According to HSE, monoclinic Sr2CaHf3O9 (Pm, No. 6) has a computed band gap of 5.94 eV. At the DFT-LDA level, monoclinic Sr3Zn4Si2 (C2/m, No. 12) (+2.25% (001) biaxial strain) shows a computed band gap of 0.00 eV.